Simulation summary

[r2SCAN meta-GGA] gallium zinc oxide (amorphous, 2 Ga per 1 Zn), O atom (bonded to 3 Ga; 2.60 Å from the defect) at an O vacancy with one H 3.0 Å away (charge -1; as H on metal; the missing O was bonded to 2 Ga and 2 Zn; the metals nearest to the vacant site are Ga at 1.1 Å, Ga at 1.7 Å, Zn at 2.5 Å, Ga at 3.2 Å and Zn at 3.4 Å) (remark: such values missed their lab check; a learned potential made the glass; metals trap two of the electrons; includes a lasting rearrangement of the glass): C_Q (e²qQ/h) of ¹⁷O = 5.38 MHz, asymmetry parameter η of the electric field gradient tensor = 0.43
[rev-vdW-DF2] bare AlN(10-10) surface, ordered monolayer of the carboxylic acid C7H5F9O2 (R-COOH → RCOO* + H*, R = 1H,1H,2H,2H-perfluorohexyl, H* on a surface anion) (remark: this kind of calculation missed its lab check): surface coverage that minimizes the energy per molecule (out of 2.16, 2.59 and 3.24) = 2.16 molecules/nm²
[r2SCAN meta-GGA] rock-salt magnesia, Sb interstitial (Sb_i), most stable configuration on the diffusion path (remark: not checked against measurements): lowest principal value of the defect elastic dipole, q = -1, Fermi energy at the valence-band maximum (expansion positive) = 48.1 eV, middle principal elastic dipole moment at charge -1, Fermi level at VBM (sign convention: positive expands the crystal) = 58.9 eV, largest principal elastic dipole component, q = -1, Fermi level referenced to and set at the VBM (positive sign for lattice dilation) = 58.9 eV
[rev-vdW-DF2//r2SCAN+rVV10] O3 on clean amorphous HfO2, undissociated, 0.84 molecules/nm² (remark: not checked against measurements; one small patch, and a learned potential made the glass): E_ad (negative values indicate attraction to the surface) = -1.28 eV
[r2SCAN meta-GGA] interstitial carbon near the interfaces of SiO2 with the two polar faces of 4H-SiC (model 3), SiO2/4H-SiC interface #2 (C-face, (000-1)), 5.0 Å on the amorphous SiO2 side, neighbours 1 O + 1 Si for q = +2 and 1 O + 2 Si for q = -2 (remark: one site in one model; includes a wider rearrangement of the stack; the same calculation in HSE06 missed its lab check): effective electron correlation energy, U_eff, of the defect in charge state 0 = 3.36 eV
[r2SCAN+rVV10] bare Cu2O(111) surface, C atom (in C11H19O2; bonded to 3 H and C; one of 6 alike) of reacted 2,2,6,6-tetramethyl-3,5-heptanedione (enol) (split into C11H19O2 (on Cu) and H (on O)), at a coverage of 0.81/nm² (remark: another termination may be more stable; the surface is metastable, as it has a lower form; includes a rearrangement of the slab; other products may be lower): minimum bond distance r_min(C–H) = 1.09 Å, length of the longest carbon–hydrogen bond = 1.10 Å, C-C bond distance = 1.53 Å, perpendicular height above the outermost heavy atom of the adsorbate-free substrate = 2.4 Å
[HSE06 on r2SCAN geometries] amorphous In-Ga-Zn oxide (In:Ga:Zn = 1:1:2), Zn atom (neighbours O at 1.98, 1.99 and 2.00 Å; H at 1.60 Å; nearest metal Zn at 2.77 Å; 1.6 Å from the defect) at an O vacancy holding two H (charge 0; as two H on metals; the missing O was bonded to 1 Ga and 2 Zn; nearest metals Ga at 1.9 Å, Zn at 1.9 Å, Zn at 2.1 Å, Zn at 3.1 Å and Ga at 3.3 Å) (remark: such values missed their lab check; a learned potential made the glass; the sign means little, as η is near 1): nuclear quadrupole coupling constant C_Q of ⁶⁷Zn = -17.3 MHz, asymmetry parameter η of the electric field gradient tensor = 0.88
[r2SCAN+rVV10 on r2SCAN geometries] (110) surface of aluminum, initially bare, with 1.1 oxygen atoms added per square nanometer, recoil ejection of Al from the surface, Al kicked along the outward surface normal, bonded to the surface by 6 Al-Al and 1 Al-O bonds, 0.43 Å beneath the topmost atom, 0.90 nm² supercell, T = 0 K (remark: the same calculation in r2SCAN missed its lab check on differences between elements' cohesive energies): unrelaxed removal energy of neutral Al (all atoms fixed) = 4.83 eV